When an In atom (neighbours O at 2.06, 2.15, 2.23, 2.25, 2.27 and 2.33 Å; nearest metal Ga at 2.96 Å; 2.87 Å from the defect) at interstitial H (charge 0; as H on metal; nearest metals Zn at 1.7 Å, Ga at 2.2 Å, Ga at 2.7 Å, In at 2.9 Å and Zn at 3.2 Å) in amorphous InGaZnO4 (cooled at 3 K/ps) is calculated with HSE06 on r²SCAN geometries (remark: a learned potential made the glass; this form is never the stable one in HSE06), the net s spin on the atom (in its PAW sphere) is -0.002 electrons, the net p spin on the atom (in its PAW sphere) is -0.002 electrons and the net d spin on the atom (in its PAW sphere) is 0.000 electrons.